Task: estimate the HSE06 result for an interstitial Ag atom (Agᵢ) in monoclinic HfO₂ (space group P2₁/c, no. 14) (charge +2, spin 1/2, about Ci symmetry, nucleus: Hf with 7 O at 2.03 to 2.25 Å and 1 Ag at 2.59 Å, 2.59 Å from the atom with the most spin, mean of 2 alike) (remark: hardly checked against measurements for such a metal; the isotropic part lacks core polarization).
Answer: isotropic component of the ¹⁷⁷Hf hyperfine tensor -9.37 MHz and ¹⁷⁷Hf anisotropic hyperfine parameter b (A∥ = a + 2b) -0.60 MHz